Simulation summary

BaIrSb2 [R-3m] by r2SCAN+rVV10 → total DOS at the Fermi energy calculated with SOC 0.34 per eV per atom
NaRe2O2Cl6 [Immm] by r2SCAN+rVV10 → unscreened Drude plasma frequency ħω_p 3.45 eV, lowest principal unscreened plasma frequency 0.10 eV, lowest-energy plasmon 2.38 eV, interband threshold energy Eib 2.48 eV, above-plasmon transparency window width 0.10 eV, solar absorptance of an opaque sample 60 %
C12H15NO4S [P-1] by r2SCAN+rVV10 → m*h (12° off [1−11]) 3.6 m₀, m*h (15° off [011]) 9.7 m₀, m*h (7° off [110]) 15 m₀
Nd5Co2O12 [P1] by r2SCAN+U → electron DOS mass mde 16 m₀, conduction-band effective DOS at room temperature 1.6e+21 per cm³, CB1–CB2 separation within the CBM spin channel 0.13 eV, mh 7.6 m₀, density-of-states mass md* for holes 6.0 m₀, Nv at room temperature 3.6e+20 per cm³
Mg4RhIrIn2 [P-6m2] by r²SCAN → ε2 at 3 eV excluding the intraband (Drude) term 8.1, ε2 at 5 eV excluding the intraband (Drude) term 5.5
K6NbTlAs4 [Pnma] by r2SCAN + spin-orbit coupling → valence-band spin-splitting energy 0.00 meV, spin-splitting coefficient αVB 0.00 eV Å, conduction-electron spin splitting 0.00 meV, CB spin-splitting coefficient α 0.00 eV Å
Sc4Co3Zn [P4/mmm] by r²SCAN → 3d-projected electron count per Sc site in the occupied bands 2.0, barycentre of the filled part of the Sc 3d band referenced to the Fermi energy -1.71 eV, 3d-projected electron count per Co site in the occupied bands 7.9, barycentre of the filled part of the Co 3d band referenced to the Fermi energy -1.89 eV, 3d-projected electron count per Zn site in the occupied bands 9.9, barycentre of the filled part of the Zn 3d band referenced to the Fermi energy -7.30 eV
HfPd4Zn2Ga [P4/mmm] by r²SCAN → partial DOS of Hf 5d states at EF per eV and Hf atom 1.03, partial DOS of Pd 4d states at EF per eV and Pd atom 0.22, partial DOS of Zn 3d states at EF per eV and Zn atom 0.010, partial DOS of Ga 4s states at EF per eV and Ga atom 0.097, partial DOS of Ga 4p states at EF per eV and Ga atom 0.37
BaPtGa2 [Cmcm] by r²SCAN → bulk elastic modulus 64 GPa
Sc3NiRu2 [Cmmm] by r²SCAN → formation enthalpy -0.59 eV/atom
TlYZnS3 [Cmcm] by r²SCAN → energy separation ΔE to the next valence band 0.41 eV
La5Ir2Ge5 [C2/m] by r²SCAN → ε2 at 3 eV excluding the intraband (Drude) term 14, ε2 at 5 eV excluding the intraband (Drude) term 8.6
Al4SnS7 [Pc] by r²SCAN → bulk elastic modulus 35 GPa
RbTe2O6 [Fd-3m] by r²SCAN → 450 nm reflectance 3 %, 550 nm reflectance 1 %, 633 nm reflectance 35 %, 650 nm reflectance 41 %
C15H11Br2MnN3 [C2/c] by r2SCAN+rVV10 shifted to the HSE06 gap → long-wavelength refractive index 1.85, electronic dielectric constant 3.44, real part of the complex refractive index at 589 nm 1.91, static electronic birefringence 0.385, 589 nm birefringence 0.440, Abbe number Vd 19
Cs3CrS3 [Cmce] by r2SCAN+rVV10 → average Bader volume of Cs 38.4 Å³, average Bader volume of Cr 11.5 Å³, average Bader volume of S 36.2 Å³